crystal & case & theory & remark & result \\
\hline
reaction HCOOH* → HCO* + OH* on Ir(211) precovered with 1.6 (MeCp) per nm² & 1.82 nm² cell & optB88-vdW//rev-vdW-DF2 & the same calculation in rev-vdW-DF2 missed its lab check on clean surfaces' barriers; any barrier to entering the layer is left out & transition-state energy referenced to the vapor-phase reactant -0.67 eV \\
N2H4(a) → NH2NH(a) + H(a) on Ru(10-15) precovered with 1.2 2,4-dimethylpentadienyl/nm² & 1.69 nm² cell, dmpd: 2,4-dimethylpentadienyl & RPBE//rev-vdW-DF2 & any barrier to entering the layer is left out & transition-state energy referenced to the vapor-phase reactant -0.12 eV \\
the reaction Rh(C2H4)2(Cp)* → Rh(C2H4)2* + (Cp)* on Rh(111) precovered with 5.1 H per nm² & 1.57 nm² cell & RPBE//rev-vdW-DF2 & the path may rise further; any barrier to entering the layer is left out; only an estimate, as no saddle converged & transition-state energy referenced to the vapor-phase reactant 1.37 eV \\
reaction MoHCp(CO)3* → MoCp(CO)3* + H* on Mo(110) precovered with 11.4 O per nm² & 1.75 nm² cell & rev-vdW-DF2 & this method missed its lab check on clean surfaces' barriers; the layer has a lower arrangement that the search missed & transition-state energy referenced to the vapor-phase reactant -2.25 eV; change in transition-state energy from the clean surface, with both energies relative to the gas 3.21 eV \\
reaction Ni(iPr-dad)2* → Ni(iPr-dad)* + iPr-dad* on Al/Ni-terminated NiAl(110) precovered with 4.9 C2H5 per nm² & 1.64 nm² cell, iPr-dad: 1,4-diisopropyl-1,4-diazabutadiene & RPBE//rev-vdW-DF2 & a lower path may have been missed & transition-state energy referenced to the vapor-phase reactant 3.15 eV \\